Calculated properties

Calculations on O vacancy in rhombohedral Ca3SiO5 (space group R3m) (site 3a at 0 0 0.94) with DD-RSH-CAM (remark: further charges may be stable; The perfect crystal gains by a distortion that a defect or a carrier set off in another calculation, so it is probably unstable at 0 K, and these numbers are for the undistorted form) yield a transition level above valence band (+2/+1) of 4.51 eV, a transition level below conduction band (+2/+1) of 2.15 eV, a transition level above valence band (+1/0) of 5.70 eV and a transition level below conduction band (+1/0) of 0.96 eV.
Calculations on the point defect Mg_Cu in monoclinic Cu1 In1 S1 Se1 (space group No. 9) with DFT-HSE06 yield a transition level above valence band (+1/0) of 1.00 eV and a transition level below conduction band (+1/0) of 0.00 eV.
With DFT-HSE06, we obtain for the point defect Se_Cd in zinc-blende CdSe (space group No. 216) a transition level above valence band (+2/+1) of 0.20 eV, a transition level below conduction band (+2/+1) of 1.32 eV, a transition level above valence band (+1/0) of 0.54 eV and a transition level below conduction band (+1/0) of 0.98 eV.
With DFT-HSE06, we obtain for the point defect V_As in orthorhombic calcium gallium arsenide Ca5Ga2As6 (space group No. 55) (site multiplicity 4, Wyckoff letter h, frac. coords 0.02 0.41 0.5) a transition level above valence band (+1/0) of 0.46 eV, a transition level below conduction band (+1/0) of 0.24 eV, a transition level above valence band (0/-1) of 0.46 eV and a transition level below conduction band (0/-1) of 0.24 eV.
With DFT-HSE06, we obtain for interstitial H in Cu2HgSnTe2Se2 (space group C2) a transition level above valence band (+1/0) of 0.37 eV and a transition level below conduction band (+1/0) of 0.00 eV.
Calculations on the point defect V_Ca in monoclinic Ca2 P2 S6 (space group No. 14) with r2SCAN with HSE06 band edges (remark: further charges may be stable) yield a transition level above valence band (0/-2) of 0.77 eV and a transition level below conduction band (0/-2) of 3.45 eV.
With DFT-r2SCAN, we obtain for the Zr_Al-H_i complex in wurtzite AlN a transition level above valence band (+2/0) of 1.80 eV and a transition level above valence band (0/-1) of 4.59 eV.
Calculations on Mg on Ga's site in Ga5As3S3 (space group Pmm2) (site 2g at 0 0.35 0.03) with DD-RSH-CAM (remark: further charges may be stable) yield a transition level above valence band (0/-1) of 0.40 eV and a transition level below conduction band (0/-1) of 1.58 eV.
With r2SCAN+rVV10 with HSE06 band edges, we obtain for the point defect C_As in monoclinic SiAs (space group No. 12) (4i position, fractional coordinates 0.33, 0, 0.33) a transition level above valence band (0/-1) of 0.39 eV and a transition level below conduction band (0/-1) of 1.14 eV.
Calculations on interstitial H in CaAl2O(BO3)2 (space group R-3c) with DFT-HSE06 yield a transition level above valence band (+1/-1) of 4.13 eV and a transition level below conduction band (+1/-1) of 2.46 eV.
Calculations on the point defect Ba_Zr in rhombohedral barium zirconium oxide BaZrO3 (space group No. 167) with r2SCAN with HSE06 band edges yield a transition level above valence band (0/-2) of 1.46 eV and a transition level below conduction band (0/-2) of 3.25 eV.
Calculations on the point defect Zn_Te in orthorhombic zinc beryllium telluride ZnBeTe2 (space group No. 31) (Wyckoff position 2a (0, 0.1, 0.38)) with DD-RSH-CAM yield a transition level above valence band (-1/-2) of 2.33 eV and a transition level below conduction band (-1/-2) of 0.54 eV.
Calculations on the point defect Te_i in chalcopyrite CuGaTe2 with DFT-HSE06 yield a transition level above valence band (+1/0) of 0.09 eV, a transition level below conduction band (+1/0) of 1.30 eV, a transition level above valence band (0/-1) of 1.20 eV and a transition level below conduction band (0/-1) of 0.20 eV.
With r2SCAN+rVV10 with HSE06 band edges, we obtain for the point defect V_Se in orthorhombic barium mercury selenide BaHgSe2 (space group No. 26) (Wyckoff position 2a (0, 0.23, 0.62)) (remark: further charges may be stable) a transition level above valence band (+2/0) of 1.01 eV, a transition level below conduction band (+2/0) of 0.56 eV, a transition level above valence band (0/-2) of 1.12 eV and a transition level below conduction band (0/-2) of 0.45 eV.
Calculations on the point defect N_O in zircon-type CeSiO4 with DFT-HSE06 yield a transition level above valence band (+1/0) of 1.50 eV, a transition level below conduction band (+1/0) of 1.68 eV, a transition level above valence band (0/-1) of 2.09 eV and a transition level below conduction band (0/-1) of 1.09 eV.
Calculations on the point defect Cr_Cu in trigonal Cu2 Ge1 S4 Sr1 (space group No. 154) with r2SCAN with HSE06 band edges yield a transition level above valence band (+1/0) of 1.03 eV and a transition level below conduction band (+1/0) of 1.35 eV.